{"compound": "Cu9InSn2", "space_group": "P-6m2", "method": "PET-OMat-S (machine-learned potential)", "remark": "without LO-TO splitting", "highest-frequency Γ mode without LO–TO splitting [cm⁻¹]": 228}
{"compound": "GaCd₂AgSe₄", "space_group": "#8", "system": "(010) plane strained biaxially by -1%", "method": "BLYP", "ΔE vs. the undeformed cell [meV atom⁻¹]": 1.114, "mean biaxial stress (tension positive) [GPa]": -0.590}
{"compound": "CdV₈", "space_group": "#139", "method": "r²SCAN", "volume per atom [A^3/atom]": 14.1}
{"compound": "CuPN₂", "space_group": "#122", "method": "PET-OMat-S (machine-learned potential)", "volume per atom [A^3/atom]": 9.8}